With r²SCAN, we obtain for an O atom (bonded to 1 In and 2 Ga; 2.70 Å from the defect) at interstitial H (charge +1; as a hydroxyl; nearest metals Ga at 2.5 Å, Zn at 2.7 Å, In at 2.9 Å, Ga at 3.0 Å and In at 3.0 Å) in low-density amorphous InGaZnO4 (5.24 g/cm³) (remark: not checked against measurements; a learned potential made the glass; without the cell's charged background, about 0.2 eV higher per unit of positive charge; with the core hole its sign may differ) an initial-state ΔBE(O 1s) vs. the O mean in the defect-free film of 0.39 eV and an initial-state oxygen 1s core-electron binding energy minus that of the same atom without the defect of 0.23 eV.